Within DFT (r2SCAN), Ca2HfZrSb2P2 [P2/m, no. 10] is found to have a DOS within ~0.4 eV of EF of 0.157 states/eV per atom, a highest Γ-point phonon frequency of the simulation cell of 265.6 cm-1 and an energy of mixing ΔE_mix (reference states: Ca2HfZrSb4 and Ca2HfZrP4, both in space group P2/m) of 115.1 meV atom⁻¹.
CaRu2S2O4 [C2, no. 5] was studied in MACE-MPA-0 (machine-learned potential) (remark: doubtful: it relaxed to a cell whose proportions differ from the given one's by over 8%), where its B0 equals 66 GPa.
HgSiF6 [R-3] was studied in HLE16, where its ε∞ (isotropic average) equals 2.065, its n_avg (long-wavelength limit, mean over directions) equals 1.437 and its extraordinary minus ordinary refractive index equals 0.011.
Hf2N2S [I4/mmm] was studied in SG4, where its calculated direct gap Eg,dir equals 1.404 eV.
Within mBEEF, Ag2Cu2TiTe4 [I-42m, no. 121] (+0.75% biaxial strain parallel to (001)) is found to have a calculated direct gap Eg,dir of 1.238 eV.
Within hybrid DFT (HSE06), ordered Sc0.5Ga0.5N [Cm, no. 8] (+2% [010] uniaxial strain, lateral dimensions fixed) is found to have an average distance from each atom to its closest neighbor of 1.992 Å, a distance from scandium to the closest atom in its first coordination shell of 2.062 Å and a maximum first-shell bond length around scandium of 2.200 Å.
Within r2SCAN+SOC, Ga2S2Te [Cc, no. 9] ([100] axis strained uniaxially by +1.5%) is found to have an average volume per atom of 26.3 A^3/atom.
LiInCu4 [F-43m, no. 216] was studied in hybrid DFT (HSE06), where its calculated band-gap energy equals 0.00 eV.